1. RbKAlF₅ [#47]: DFT (r2SCAN) longest Al–neighbour distance in the first coordination sphere 1.860 Å
2. Sc₃Pt₂Al [#71]: DFT (r2SCAN) longest Al–neighbour distance in the first coordination sphere 3.129 Å